Hf<sub>2</sub>SnS<sub>5</sub>Se in Cm, monoclinic was studied in B1WC (remark: doubtful: it includes the strain energy of another functional's geometry), where its enthalpy of mixing ΔH<sub>mix</sub> from the Cm end members Hf<sub>3</sub>S<sub>5</sub>Se and Sn<sub>3</sub>S<sub>5</sub>Se equals 22.12 meV per atom.